Calculated properties

With r²SCAN, we obtain for Zr substituting for Co in L12 TaCo3 in Pm-3m (1 in 24) a substitution energy of 1.64 eV.